First-principles data

antifluorite Li2S in Fm-3m; r2SCAN; mean on-site force constant Φ_ii of Li: 51 N/m; mean on-site force constant Φ_ii of S: 98 N/m
monoclinic GeSi2S6 in C2/c, monoclinic; r2SCAN; mean on-site force constant Φ_ii of Ge: 250 N/m; mean on-site force constant Φ_ii of Si: 295 N/m; mean on-site force constant Φ_ii of S: 164 N/m
PtCr2O8 in C2/m; r²SCAN+rVV10; mean on-site force constant Φ_ii of Pt: 652 N/m; mean on-site force constant Φ_ii of Cr: 912 N/m; mean on-site force constant Φ_ii of O: 290 N/m
orthorhombic yttrium aluminum titanium oxide (YAlTiO5) in Pbam, orthorhombic; r2SCAN; mean on-site force constant Φ_ii of Y: 210 N/m; mean on-site force constant Φ_ii of Al: 320 N/m; mean on-site force constant Φ_ii of Ti: 482 N/m; mean on-site force constant Φ_ii of O: 237 N/m
Sr6CdZr(BO3)6 in R-3; r2SCAN; mean on-site force constant Φ_ii of Sr: 111 N/m; mean on-site force constant Φ_ii of Cd: 126 N/m; mean on-site force constant Φ_ii of Zr: 419 N/m; mean on-site force constant Φ_ii of B: 612 N/m; mean on-site force constant Φ_ii of O: 298 N/m
elpasolite BiAgCs2Cl6; r²SCAN+rVV10; mean on-site force constant Φ_ii of Cs: 16 N/m; mean on-site force constant Φ_ii of Ag: 52 N/m; mean on-site force constant Φ_ii of Bi: 146 N/m; mean on-site force constant Φ_ii of Cl: 45 N/m
orthorhombic barium phosphide (Ba5P9) in Fdd2, orthorhombic; r²SCAN+rVV10; mean on-site force constant Φ_ii of Ba: 63 N/m; mean on-site force constant Φ_ii of P: 135 N/m
SrAg2SiSeS3 in P1; r2SCAN; mean on-site force constant Φ_ii of Ag: 51 N/m; mean on-site force constant Φ_ii of Sr: 43 N/m; mean on-site force constant Φ_ii of Si: 284 N/m; mean on-site force constant Φ_ii of Se: 126 N/m; mean on-site force constant Φ_ii of S: 133 N/m
monoclinic Cu2AsO4Cl in P2_1/m, monoclinic; r2SCAN; mean on-site force constant Φ_ii of Cu: 167 N/m; mean on-site force constant Φ_ii of As: 721 N/m; mean on-site force constant Φ_ii of O: 260 N/m; mean on-site force constant Φ_ii of Cl: 80 N/m
Cd7ZnTe8 in F-43m; r²SCAN+rVV10; mean on-site force constant Φ_ii of Cd: 78 N/m; mean on-site force constant Φ_ii of Zn: 70 N/m; mean on-site force constant Φ_ii of Te: 107 N/m
orthorhombic barium strontium titanium oxide (BaSr2TiO5) in Immm, orthorhombic; r2SCAN; mean on-site force constant Φ_ii of Ba: 80 N/m; mean on-site force constant Φ_ii of Sr: 148 N/m; mean on-site force constant Φ_ii of Ti: 307 N/m; mean on-site force constant Φ_ii of O: 141 N/m
tetragonal strontium ruthenium oxide (SrRuO4) in I4_1/a, tetragonal; r2SCAN; mean on-site force constant Φ_ii of Sr: 102 N/m; mean on-site force constant Φ_ii of Ru: 657 N/m; mean on-site force constant Φ_ii of O: 214 N/m
La2ZnTi2O8 in P-4m2; r2SCAN; mean on-site force constant Φ_ii of La: 207 N/m; mean on-site force constant Φ_ii of Zn: 122 N/m; mean on-site force constant Φ_ii of Ti: 437 N/m; mean on-site force constant Φ_ii of O: 184 N/m
hexagonal Zr5InPb3 intermetallic in P6_3/mcm, hexagonal; r2SCAN; mean on-site force constant Φ_ii of Zr: 125 N/m; mean on-site force constant Φ_ii of In: 154 N/m; mean on-site force constant Φ_ii of Pb: 125 N/m
scheelite-type CaSeO4; r2SCAN; mean on-site force constant Φ_ii of Ca: 102 N/m; mean on-site force constant Φ_ii of Se: 934 N/m; mean on-site force constant Φ_ii of O: 267 N/m
trigonal silver copper magnesium fluoride (AgCuMgF6) in P-31c, trigonal; r2SCAN; mean on-site force constant Φ_ii of Ag: 84 N/m; mean on-site force constant Φ_ii of Cu: 345 N/m; mean on-site force constant Φ_ii of Mg: 183 N/m; mean on-site force constant Φ_ii of F: 105 N/m
W2CoB2 in Immm; r2SCAN; mean on-site force constant Φ_ii of W: 324 N/m; mean on-site force constant Φ_ii of Co: 246 N/m; mean on-site force constant Φ_ii of B: 210 N/m
cubic Na4Ga3Ge3O12BH4 in P-43n, cubic; r2SCAN; mean on-site force constant Φ_ii of Na: 54 N/m; mean on-site force constant Φ_ii of Ga: 393 N/m; mean on-site force constant Φ_ii of Ge: 611 N/m; mean on-site force constant Φ_ii of H: 138 N/m; mean on-site force constant Φ_ii of B: 510 N/m; mean on-site force constant Φ_ii of O: 279 N/m
alpha-CoC2O4·2H2O; r²SCAN+U+rVV10; mean on-site force constant Φ_ii of Co: 204 N/m; mean on-site force constant Φ_ii of H: 263 N/m; mean on-site force constant Φ_ii of C: 876 N/m; mean on-site force constant Φ_ii of O: 482 N/m
Mg3CdO4 in Cmmm; r2SCAN; mean on-site force constant Φ_ii of Mg: 151 N/m; mean on-site force constant Φ_ii of Cd: 205 N/m; mean on-site force constant Φ_ii of O: 166 N/m
HoPS4 in I41/acd; r2SCAN; mean on-site force constant Φ_ii of Ho: 101 N/m; mean on-site force constant Φ_ii of P: 400 N/m; mean on-site force constant Φ_ii of S: 156 N/m
Ag4MnSb2S6 in P21/c; r2SCAN; mean on-site force constant Φ_ii of Ag: 53 N/m; mean on-site force constant Φ_ii of Mn: 60 N/m; mean on-site force constant Φ_ii of Sb: 150 N/m; mean on-site force constant Φ_ii of S: 110 N/m
orthorhombic yttrium rhodium oxide (YRhO3) in Pnma, orthorhombic; r2SCAN; mean on-site force constant Φ_ii of Y: 210 N/m; mean on-site force constant Φ_ii of Rh: 462 N/m; mean on-site force constant Φ_ii of O: 208 N/m
orthorhombic scandium titanium oxide (Sc2TiO5) in Cmc2_1, orthorhombic; r2SCAN; mean on-site force constant Φ_ii of Sc: 286 N/m; mean on-site force constant Φ_ii of Ti: 347 N/m; mean on-site force constant Φ_ii of O: 211 N/m